otherwise H-passivated Si(001)-2×1 surface, reaction Si(SiH3)4(g) → Si(SiH3)3* + SiH3* (dissociative adsorption) at neighbouring atoms of two dimers in one row (bare Si and bare Si), surface supercell of 2.36 nm²; r²SCAN+rVV10; Si-Si distance at the transition state (a bond that the reaction forms, shorter of two) 2.54 Å; Si-Si distance at the transition state (a bond that the reaction forms, longer of two) 3.00 Å; d(Si–Si) at the TS (bond cleaved) 2.45 Å; lower bound on the imaginary frequency of the transition state 295 cm⁻¹